First-principles data

| Crystal | Space group | Functional | Heat of formation [eV per atom] |
|---|---|---|---|
| Ca3 Se4 Sn1 | R-3m | r2SCAN+rVV10 | -1.8 |